Calculated properties

Al1 Ga3 Mg2 S4 Se4 (P1, #1) / r²SCAN / volume: 23.9 Å3/atom